Computed values

Crystal, Symmetry, Theory, Magnetization M [μB per atom]
KFe₂Ni, Cmcm, r2SCAN meta-GGA, 0.00